{"formula": "Ba2ZnSb2", "sg": "Ibam", "xc": "r2SCAN+rVV10", "shear modulus [GPa]": 20, "Young's modulus [GPa]": 50}
{"formula": "VO(OH)", "sg": "P2₁/c, monoclinic", "xc": "r2SCAN+rVV10", "shear modulus [GPa]": 97, "Young's modulus [GPa]": 242}
{"formula": "He₂NiO₂", "sg": "R3̄m, rhombohedral", "xc": "r2SCAN+rVV10", "shear modulus [GPa]": 20, "Young's modulus [GPa]": 48}
{"formula": "RbTaO2F2", "sg": "P4/mmm", "xc": "r2SCAN+rVV10", "shear modulus [GPa]": 36, "Young's modulus [GPa]": 97}
{"formula": "MnCrIr₂O₅F₃", "sg": "Pmn2₁, orthorhombic", "xc": "r²SCAN", "shear modulus [GPa]": 71, "Young's modulus [GPa]": 189}
{"formula": "TlAgHgTe2", "sg": "Pnma", "xc": "r2SCAN+rVV10", "shear modulus [GPa]": 13, "Young's modulus [GPa]": 34}
{"formula": "Tc₃Ru", "sg": "P6₃/mmc, hexagonal", "xc": "r²SCAN", "shear modulus [GPa]": 169, "Young's modulus [GPa]": 431}
{"formula": "CdPt₃O₆", "sg": "Cmmm, orthorhombic", "xc": "r2SCAN+rVV10", "shear modulus [GPa]": 76, "Young's modulus [GPa]": 206}
{"formula": "SrCa₂BiN", "sg": "Pmma, orthorhombic", "xc": "r²SCAN", "shear modulus [GPa]": 46.5, "Young's modulus [GPa]": 109}
{"formula": "W2Co3Be", "sg": "Cmcm", "case": "no spin", "xc": "r²SCAN", "shear modulus [GPa]": 144, "Young's modulus [GPa]": 372}
{"formula": "SmMgN₂S", "sg": "P4/nmm, tetragonal", "xc": "r2SCAN+rVV10", "shear modulus [GPa]": 28.9, "Young's modulus [GPa]": 71.6}
{"formula": "Sc₃ReC₄", "sg": "Immm, orthorhombic", "xc": "r²SCAN", "shear modulus [GPa]": 136, "Young's modulus [GPa]": 333}
{"formula": "RbPt₂S₃", "sg": "R3̄m, rhombohedral", "xc": "r2SCAN+rVV10", "shear modulus [GPa]": 19, "Young's modulus [GPa]": 49}
{"formula": "CsYNiF6", "sg": "F-43m", "xc": "r2SCAN+U", "shear modulus [GPa]": 38, "Young's modulus [GPa]": 99}
{"formula": "LaAuS2", "sg": "P21/c", "xc": "r²SCAN", "shear modulus [GPa]": 9, "Young's modulus [GPa]": 25}
{"formula": "SrBeGe", "sg": "P4/nmm, tetragonal", "xc": "r²SCAN", "shear modulus [GPa]": 38, "Young's modulus [GPa]": 89}
{"formula": "CsCu₂AuTe₂", "sg": "C2/m, monoclinic", "xc": "r2SCAN+rVV10", "shear modulus [GPa]": 16.1, "Young's modulus [GPa]": 42.1}
{"formula": "KZn₄Sb₃", "sg": "P4/mmm, tetragonal", "xc": "r2SCAN+rVV10", "shear modulus [GPa]": 10, "Young's modulus [GPa]": 26}
{"formula": "TmAu₄", "sg": "I4/m, tetragonal", "xc": "GGA-PBE", "shear modulus [GPa]": 32.9, "Young's modulus [GPa]": 90}
{"formula": "Zr₂BS", "sg": "R3̄m, rhombohedral", "xc": "r²SCAN", "shear modulus [GPa]": 102, "Young's modulus [GPa]": 248}
{"formula": "NdMg3", "sg": "R-3m", "xc": "GGA-PBE", "shear modulus [GPa]": 13, "Young's modulus [GPa]": 34}
{"formula": "Ba₂Pd₁₂In₅", "sg": "R3̄m, rhombohedral", "xc": "r²SCAN", "shear modulus [GPa]": 23, "Young's modulus [GPa]": 64}
{"formula": "CeVO4", "sg": "I41/a", "xc": "r²SCAN", "shear modulus [GPa]": 51, "Young's modulus [GPa]": 135}
{"formula": "Nd₄C₆H₃", "sg": "I4̄3d, cubic", "xc": "r2SCAN+rVV10", "shear modulus [GPa]": 62, "Young's modulus [GPa]": 157}
{"formula": "SrGdBi", "sg": "I4/mmm, tetragonal", "xc": "r2SCAN+rVV10", "shear modulus [GPa]": 24, "Young's modulus [GPa]": 61}
{"formula": "Si₃P₄", "sg": "I4̄2m, tetragonal", "case": "non-spin-polarized", "xc": "r²SCAN", "shear modulus [GPa]": 57, "Young's modulus [GPa]": 135}
{"formula": "Lu8B18O27Cl24", "sg": "P3", "xc": "r2SCAN+rVV10", "shear modulus [GPa]": 14, "Young's modulus [GPa]": 36}
{"formula": "α-CrO(OH)", "sg": "R3m, rhombohedral", "xc": "r²SCAN", "shear modulus [GPa]": 52, "Young's modulus [GPa]": 137}
{"formula": "CaLu₂Ag₂S₅", "sg": "C2/m, monoclinic", "xc": "r²SCAN", "shear modulus [GPa]": 32, "Young's modulus [GPa]": 83}
{"formula": "KB6", "sg": "Pm-3m", "xc": "GGA-PBE", "shear modulus [GPa]": 104, "Young's modulus [GPa]": 248}
{"formula": "UB", "sg": "Cmcm, orthorhombic", "xc": "r²SCAN", "shear modulus [GPa]": 165, "Young's modulus [GPa]": 387}
{"formula": "BeP2N4", "sg": "P21/m", "xc": "GGA-PBE", "shear modulus [GPa]": 121, "Young's modulus [GPa]": 299}